Simulation summary

SevenNet-l3i5 (machine-learned potential) run on hexagonal C2 Sb1 Si1 Ti4 (P-6m2) finished: shear modulus (Hill average) = 64.23 GPa, Young's modulus (Hill average) = 167.7 GPa, elastic constant C11 = 226.7 GPa, elastic constant C12 = 101.2 GPa, elastic constant C13 = 100.8 GPa, elastic constant C33 = 231.8 GPa